DFT results

Formula	Symmetry	System	Method	Remark	Result	measured
BaIn2Bi intermetallic	No. 63	-	r2SCAN+rVV10	-	volume 33.9 Å³ per atom	-
P2Cl4 (diphosphorus tetrachloride)	No. 2	-	evGW0 from r2SCAN	-	least direct gap by evGW0 5.18 eV	-
perovskite CrO3Tl	-	-	r2SCAN	-	gain of the lowest order found, collinear or not, over the try's own 0.0 meV per magnetic atom; gain of a non-collinear order with the crystal held 0.0 meV per magnetic atom; gain of a non-collinear order over the lowest collinear one 0.0 meV per magnetic atom; gain of a non-coplanar order over the lowest flat or collinear one 0.0 meV per magnetic atom; lead of the lowest order, collinear or not, over parallel spins 30 meV per magnetic atom; magnetisation with spins free to turn 0.00 T	-
lithium manganese niobium oxide Li3MnNb4O12	No. 1	-	r2SCAN	-	shear modulus 80 GPa; Young's modulus 201 GPa	-
zinc blende gallium arsenide (3 3 1) surface	No. 216	-	r2SCAN	may be polar	surface energy 0.98 J/m²	GaAs (F-43m): surface energy = 0.76 J/m² (single crystal, (110) face, double cantilever beam)
β-selenium dioxide	No. 26	-	r2SCAN+rVV10	-	energy of formation -0.75 eV per atom	SeO2 (P42/mbc): formation enthalpy = -226 kJ/mol, or -0.781 eV/atom
cobalt titanium sulfide CoTi2S4	No. 12	double counting: following, bands: r2scan, kelvin: 600	r2SCAN+DMFT at 600 K, paramagnetic	-	paramagnet's gap by DMFT 0.0 eV; paramagnet's largest lasting local moment along one axis by DMFT 1.45 μB; largest instantaneous local moment along one axis by DMFT 1.727 μB	-
zirconium gallium carbide Zr5Ga2C3	No. 166	(01-12) surface	r2SCAN	-	surface energy 1.80 J/m²	-
yttrium palladium boride YPd2B	No. 180	(21-30) surface	r2SCAN	-	surface energy 1.76 J/m²	-
zirconium titanium oxide Zr3TiO	No. 221	-	r2SCAN	-	bulk modulus 138 GPa	-
lutetium cobalt silicide Lu2Co3Si5	No. 15	(0 1 0) surface	r2SCAN	-	surface energy 1.63 J/m²	-
Ca3MgO4	Cmmm	-	r2SCAN	-	bulk modulus 125 GPa	-
barium lanthanum sulfide BaLa2S4	No. 122	(1 0 0) surface, a different cut	r2SCAN	may be polar	surface energy 0.89 J/m²	-
Mn2ZnGa intermetallic	No. 123	-	revTPSS	-	volume 12.8 Å³ per atom	-
silver bismuth telluride Ag3BiTe3	No. 148	-	AMSET (on r2SCAN's bands)	-	mobility of electrons in the cell 53.2 cm²/(V s); mobility of holes in the cell 31.6 cm²/(V s)	-
Ag6MgF12	R-3	(3-1-21) surface	r2SCAN	-	surface energy 0.44 J/m²	-
SrSi7N10	Pc	-	r2SCAN+rVV10	-	density 3.34 g/cm³; energy above competing phases 22 meV/atom; cohesive energy 6.01 eV/atom	-
FeCo10B3	Fm-3m	-	r2SCAN	-	volume 9.9 Å³ per atom	-
B1 thorium monocarbide	-	spin-restricted	r2SCAN	-	energy of formation -0.41 eV per atom	ThC (Fm-3m): formation enthalpy = -29.6 kcal/mol (single crystal, 298 K)
LaPdBi	F-43m	-	r2SCANh	-	volume 27.5 Å³ per atom	-
AlIO6Sr	No. 149	-	HSE06	-	calculated band gap 4.85 eV	-
chromium beryllium boride Cr5BeB4	No. 83	-	r2SCAN	-	volume 8.5 Å³ per atom	-
Sc2Fe3Al intermetallic	No. 194	(10-12) surface	r2SCAN	-	surface energy 1.85 J/m²	-
calcium tin chloride Ca2SnCl6	No. 162	-	AFQMC on cohesion (against r2SCAN+rVV10)	-	correction by AFQMC to the cohesive energy -0.09 eV per atom	-
Ga2VSe4	P-3m1	-	r2SCAN+rVV10	-	volume 23.4 Å³ per atom	-
YV6Sn6	P6/mmm	-	r2SCAN	-	density 7.67 g/cm³; energy above competing phases 8 meV/atom; cohesive energy 4.24 eV/atom; states at Fermi level 0.31 per eV per atom	-
strontium scandium oxide Sr2Sc2O5	No. 46	-	the Wannier-Mott model (on r2SCAN's masses and permittivity)	-	binding energy of the exciton by the Wannier-Mott model 0.402 eV; radius of the exciton by the Wannier-Mott model 4.8 Å	-
Ti2O3 (titanium(III) oxide)	No. 70	spin-restricted	r2SCAN	-	density 4.53 g/cm³; cohesive energy 6.68 eV/atom; states at Fermi level 0.561 per eV per atom	Ti2O3 (R-3c): cohesive energy = 6.641 eV per atom (heats of formation); Ti2O3 (hexagonal, R-3c): density = 4.6 g/cm³ (theoretical density)
Si2BP	I-42d	(114) surface	r2SCAN+rVV10	may be polar	surface energy 1.94 J/m²	-
Fe5GaAl4	P4/mmm	-	r2SCAN	-	density 5.93 g/cm³; energy above competing phases 2 meV/atom; cohesive energy 4.28 eV/atom; states at Fermi level 0.21 per eV per atom	-
GeRbS3Tl2	No. 12	-	r2SCAN+rVV10	-	bulk modulus 24 GPa	-
calcium scandium fluoride CaSc2F8	No. 121	-	diffusion Monte Carlo on cohesion (with LDA's fixed nodes)	-	cohesive energy by diffusion Monte Carlo 5.80 eV per atom	-